Crystal; Method; Remark; Log10 of the forward rate constant in s⁻¹ (200 °C); Log10 of the forward rate constant in s⁻¹ (300 °C); Log10 of the forward rate constant in s⁻¹ (400 °C)
the reaction Al(N(CH3)2)(Cp)* → Al(N(CH3)2)* + (Cp)* on Al/Ru-terminated RuAl(110); harmonic transition-state theory on RPBE//rev-vdW-DF2; an adsorbate's ring lies on the surface, and has nearly left its metal; 13.0; 13.1; 13.1